1. Y2SSe2 (P-6m2), (11-20) surface, 4.4 Å film: HSE06@PBE electron affinity 3.46 eV
2. hexagonal TiRh intermetallic (P-6m2, hexagonal), (11-20) facet, t_film = 10.0 Å: WC computed band gap 0.00 eV; vs measured: bulk TiRh (phase not stated): band gap 0 eV (a metal, no gap)
3. trigonal scandium aluminum nitride (Sc5AlN6) (P31m, trigonal): DFT-HSE06 computed band gap 1.72 eV
4. MnNiF4 (Cmmm), neutral Mn vacancy, 24-atom cell: revPBE computed widest gap near the Fermi level 0.598 eV, computed gap between filled and empty levels 0.000 eV